{"compound": "IrH2Br6", "space_group": "#15", "method": "r2SCAN+rVV10", "electron effective mass m* [mₑ]": 13.00}
{"compound": "TiLi2OS2", "space_group": "#14", "method": "r2SCAN", "electron effective mass m* [mₑ]": 3.30}
{"compound": "TcTl2Cl2F4", "space_group": "#12", "method": "r2SCAN", "electron effective mass m* [mₑ]": 20.00}
{"compound": "Y4MgSe7", "space_group": "Cm", "method": "r2SCAN+rVV10", "electron effective mass m* [mₑ]": 0.60}
{"compound": "Tl2CaBr4", "space_group": "Pbam", "method": "r2SCAN+rVV10", "electron effective mass m* [mₑ]": 0.64}
{"compound": "Ta2RhIrSn2", "space_group": "Pm", "method": "r2SCAN", "electron effective mass m* [mₑ]": 0.31}
{"compound": "SrBi2HfO6 (strontium bismuth hafnium oxide)", "space_group": "#146", "method": "r2SCAN", "electron effective mass m* [mₑ]": 0.99}
{"compound": "ordered Ag2Se0.5S0.5", "space_group": "#109", "method": "r2SCAN+rVV10", "electron effective mass m* [mₑ]": 0.24}
{"compound": "VNaCl2F4", "space_group": "#12", "method": "r2SCAN", "electron effective mass m* [mₑ]": 5.90}
{"compound": "C11H13N2O5PZn", "space_group": "#4", "method": "r2SCAN+rVV10", "electron effective mass m* [mₑ]": 5.30}
{"compound": "Li3VO4·6H2O", "space_group": "#146", "method": "r2SCAN", "electron effective mass m* [mₑ]": 19.00}
{"compound": "TlAgTiBr6 (thallium silver titanium bromide)", "space_group": "#149", "method": "r2SCAN+rVV10", "electron effective mass m* [mₑ]": 2.70}
{"compound": "LaMoO4", "space_group": "I41/a", "method": "r2SCAN+U", "electron effective mass m* [mₑ]": 3.30}
{"compound": "Cs2SmYS4 (cesium samarium yttrium sulfide)", "space_group": "#10", "method": "r2SCAN+rVV10", "electron effective mass m* [mₑ]": 0.51}
{"compound": "Na3H5S4O16", "space_group": "#1", "method": "r2SCAN", "electron effective mass m* [mₑ]": 0.56}
{"compound": "Na2CeNpCl8 (sodium cerium neptunium chloride)", "space_group": "#2", "method": "r2SCAN+U", "electron effective mass m* [mₑ]": 14.00}